Calculated properties

When the Lu-Zr-In compound Lu2ZrIn (P4/mmm, #123) is calculated with PBEsol, the wavenumber of the lowest-lying optical phonon at the Brillouin zone centre (negative if imaginary) is 80.18 1/cm.

We ran rVV10 on the zirconium tin telluride ZrSn2Te6 (P-31m, #162) and found that its wavenumber of the lowest-lying optical phonon at the Brillouin zone centre (negative if imaginary) is 28.62 1/cm.

When Ge2O6Ti (P-31m, #162) (on the lattice of ZrGe2O6) is calculated with r2SCAN+D3(BJ), the wavenumber of the lowest-lying optical phonon at the Brillouin zone centre (negative if imaginary) is -134.3 1/cm, the mean electronic dielectric constant ε_∞ is 5.703, the directionally averaged long-wavelength refractive index is 2.388 and the signed birefringence (n_ε − n_ω) is 0.186.

When V2WMo (Fm-3m) is calculated with PBEsol, the wavenumber of the lowest-lying optical phonon at the Brillouin zone centre (negative if imaginary) is 193.4 1/cm.

When Cd3Se3TeZn (Pm, #6) (-2.4% biaxial strain in the (010) plane, other dimensions held) is calculated with HSE06, the wavenumber of the lowest-lying optical phonon at the Brillouin zone centre (negative if imaginary) is 32.75 1/cm.

When the Sc-Ir-Ga compound ScIrGa2 (Cmcm, #63) (at 4.5 GPa) is calculated with r2SCAN, the wavenumber of the lowest-lying optical phonon at the Brillouin zone centre (negative if imaginary) is 64.35 1/cm.

We ran r2SCAN+D3(BJ) on AuC2N3 (Cmcm, #63) (+2.4% biaxial strain in the (001) plane, other dimensions held) and found that its wavenumber of the lowest-lying optical phonon at the Brillouin zone centre (negative if imaginary) is 11.44 1/cm.

We ran HSE06 on the Ag-La-Y compound AgLa2Y (I-4m2, #119) (on the lattice of MgLa2Y) and found that its wavenumber of the lowest-lying optical phonon at the Brillouin zone centre (negative if imaginary) is -49.92 1/cm.

We ran WC on the rubidium lutetium chloride Rb3LuCl6 (R-3, #148) and found that its wavenumber of the lowest-lying optical phonon at the Brillouin zone centre (negative if imaginary) is 48.57 1/cm.

When the strontium palladium hydride SrPdH4 (Immm, #71) is calculated with PET-OMAD-S (machine-learned potential), the wavenumber of the lowest-lying optical phonon at the Brillouin zone centre (negative if imaginary) is 118.0 1/cm.

We ran N12 on the cesium silver oxide CsAgO2 (Pmmm, #47) and found that its wavenumber of the lowest-lying optical phonon at the Brillouin zone centre (negative if imaginary) is -28.08 1/cm.

When the Au-Cu-Ag compound AuCu4Ag (F-43m, #216) (on the lattice of AuCu4In) is calculated with r2SCAN, the wavenumber of the lowest-lying optical phonon at the Brillouin zone centre (negative if imaginary) is 66.18 1/cm.